Calculated properties

Calculations on cubic ZnMgLi2 (Fm-3m) with HSE12s yield a N(E) within ~0.2 eV of EF of 0.331 states/eV per atom, a ⟨vF⟩ of 10.48 10⁵ m/s, a VRH shear modulus G of 17.02 GPa, an isotropic Young's modulus in the Voigt–Reuss–Hill (VRH) scheme of 42.81 GPa, an elastic tensor component C11 of 37.34 GPa and an elastic tensor component C12 of 25.49 GPa.
Calculations on trigonal ZnCdS2 (P3m1) with GW (G₀W₀@HSE06) yield a calculated electronic band gap of 2.9 eV.
With DFT-PBEsol, we obtain for tetragonal AgBa2SbO6 (I4/m) a bulk modulus of 111 GPa.
Calculations on rhombohedral NaH3N3C3O3Cl (R3m) with DFT-r2SCAN (remark: without LO-TO splitting) yield a maximum zone-center phonon frequency (no LO-TO splitting) of 3302 1/cm.
With vdW-DF2, we obtain for orthorhombic disilver trioxide (Fdd2) (+1.5% strain applied along the [001] axis) an elastic strain energy of 0.302 meV per atom and a uniaxial stress (tension positive) of 0.429 GPa.
With HSE06+D3(BJ), we obtain for trigonal TaZrSeTe3 (P3m1) a N(E) within ~0.2 eV of EF of 0.407 states/eV per atom.
Calculations on hexagonal close-packed titanium (+4.5% shear deformation between [11-20] and [1-100]) with DFT-r2SCAN yield a N(E) within ~0.2 eV of EF of 1.006 states/eV per atom, a ⟨vF⟩ of 2.997 10⁵ m/s, an elastic strain energy of 6.024 meV per atom and a τ_shear of 2.257 GPa.
Calculations on tetragonal HgLaAsO (P4/nmm) with optB88-vdW+U yield a lowest zone-center optical phonon frequency (negative if imaginary) of 28.94 1/cm.
With DFT-r2SCAN, we obtain for rhombohedral WSc6O12 (R-3) (with the lattice vectors of Ti6WO12) (remark: without LO-TO splitting) a maximum zone-center phonon frequency (no LO-TO splitting) of 934 1/cm.
With DFT-PBEsol, we obtain for monoclinic TiSc4O8 (C2/m) (+0.75% (010) biaxial strain) (remark: without LO-TO splitting) a maximum zone-center phonon frequency (no LO-TO splitting) of 695 1/cm.
Calculations on monoclinic Ni6Rh3Sc2Y (C2/m) with PBEsol+DMFT yield a highest long-lived on-site d-electron moment in the paramagnetic (PM) phase of 0.239 Bohr magnetons, a largest instantaneous d-shell magnetic moment of 1.169 Bohr magnetons and a m*/m_band of 1.724.
Calculations on rhombohedral Zn2SiGeSe6 (R3) (+1.5% strain applied along the [0001] axis) with optPBE-vdW yield a calculated electronic band gap of 0.0 eV.